Computed values

With r2SCAN, we obtain for an O atom (bonded to 1 In, 1 Ga and 2 Zn; 2.64 Å from the defect) at an O vacancy with one H 3.6 Å away (charge -1; as H on metal; the missing O was bonded to 3 In; the metals nearest to the vacant site are Ga at 1.7 Å, In at 1.7 Å, In at 2.3 Å, In at 3.1 Å and In at 3.1 Å) in a-InGaZnO (In:Ga:Zn = 3:1:1) (remark: such values missed their lab check; a learned potential made the glass; it may ionize in a larger cell; metals trap two of the electrons, and in HSE06 such forms are almost never as stable as charge +1) a ¹⁷O quadrupole coupling constant (C_Q) of 2.66 MHz and an electric field gradient asymmetry parameter of 0.30. Calculations on vanadium (V, which isn't a vacancy) on Al's site in wurtzite AlN (space group P63mc) (charge +1, spin 1/2, about Cs symmetry, nucleus: Al with 4 N at 1.87 to 1.93 Å, 3.07 Å from the atom with the most spin, mean of 2 alike) with PBEsol on HSE06 geometries (remark: not a gapped ground state in this method; sensitive to the k-mesh; the isotropic part lacks core polarization) yield an isotropic hyperfine parameter a for ²⁷Al of 15.3 MHz and a ²⁷Al dipolar hyperfine coupling b (A<sub>∥</sub> = a<sub>iso</sub> + 2b) of 1.10 MHz.